First-principles data

Crystal & Symmetry & Case & Theory & Result \\
\hline
HfZrSi2O8 & I-4m2 & N substituting for O (site 1 of 2), 12.5% N & DFT (PBE) & lattice constant a 6.689 Å; lattice constant c 6.060 Å; mean distance from the doped site to its nearest neighbour 1.727 Å; change in volume per atom 1.901 % \\
VWO5 & Pm & - & DFT (PBEsol) & lattice constant a 3.751 Å; lattice constant b 3.722 Å; lattice constant c 6.507 Å; density 6.010 g/cm³; mean distance to the nearest neighbour 1.868 Å; mean distance from V to its 6 nearest neighbours 1.934 Å \\